Simulation summary

Formula	Space group	Case	Theory	Remark	Result	lab value
(11-20) Ag2Ba surface	P6/mmm	14.4 Å thick	PBEsol	-	work function φ 3.0 eV	-
(110) Ga2GeTe surface	I-42d	16.8 Å thick	HSE06	-	surface energy 0.6 J/m²	-
BaRh2Zn2	I4/mmm	neutral Ba vacancy, 25-atom cell	optPBE-vdW	-	DOS within ~0.4 eV of EF 0.622 states/eV per atom	-
(100) PbKF2Br surface	Cmcm	8.9 Å thick	PET-MAD-S 1.6 (machine-learned potential)	-	surface energy 0.3 J/m²	-
Mo2STe3	P-6m2	neutral S-on-Mo antisite (S_Mo) (site 2 of 3), 36-atom simulation cell, with respect to the elemental phases	vdW-DF2	doubtful: it includes the strain energy of another functional's geometry	energy of formation 3.5 eV	-
NiRh3B2	C2/m	neutral B vacancy (V_B) (6-fold site), 36-atom supercell	HSE06	-	DOS within ~0.4 eV of EF 0.467 states/eV per atom	-
(100) GaCuSrSi2 surface	I-4m2	6.4 Å thick	HSEsol	-	calculated VBM–CBM gap 0.0 eV	-
Hg6CdSeTe6	Imm2	neutral Se-on-Hg antisite (Se_Hg) (site 3 of 3), 28-atom simulation cell, with respect to the elemental phases	r2SCAN+D4	-	energy of formation 1.4 eV	-
Cd6SSe2Te3	P-4m2	neutral interstitial S (S_i), 24-atom supercell	DD-r2SCANH	-	calculated largest energy gap near the Fermi level 1.724 eV; calculated ε(lowest unoccupied) − ε(highest occupied) 1.724 eV	-
(100) InZn2La2 surface	P4/mbm	14.4 Å thick	N12	-	DOS within ~0.2 eV of EF 0.996 states/eV per atom	-
(100) GeSi2 surface	P21/m	H-terminated 11.0 Å slab	PBEsol	-	E_vac − E_CBM 3.8 eV	-
ZnTe (zinc telluride)	P-1	-	GW (G₀W₀@r2SCAN)	-	calculated VBM–CBM gap 2.3 eV	ZnTe (cubic, F-43m): band gap = 2.25 eV (300 K)